Calculated properties

alpha-quartz GeO2 [P3121], Hf on Ge's site next to P on Ge's site, charge 0, spin 1/2, about C1 symmetry, nucleus: Ge with 4 O at 1.73 to 1.75 Å, 3.2 Å from the atom with the most spin by r²SCAN on HSE06 geometries (remark: this charge is never the stable one) => e²qQ/h of ⁷³Ge 11.1 MHz, site spin magnetisation (Voronoi-cell integration) 0.017 electrons